First-principles data

CH<sub>3</sub>CH<sub>2</sub>OH* → CH<sub>3</sub>CH<sub>2</sub>O* + H* step on the (111) facet of Rh precovered with 1.3 hfac per nm², 1.57 nm² cell, hfac: hexafluoroacetylacetonate by rev-vdW-DF2 -> length of the breaking O-H bond in the transition state 1.57 Å, imaginary frequency of the transition state (magnitude, rigid slab) 708 cm^-1, net QTAIM charge on the adsorbate in the transition state -0.16 e, zero-point energy contribution to the forward activation barrier -0.26 eV
the reaction CHOH* → HCO* + H* on Si-terminated Mo5Si3(110) by rev-vdW-DF2 -> length of the breaking O-H bond in the transition state 1.36 Å, imaginary frequency of the transition state (magnitude, rigid slab) 1409 cm^-1, net QTAIM charge on the adsorbate in the transition state -1.23 e, zero-point energy contribution to the forward activation barrier -0.19 eV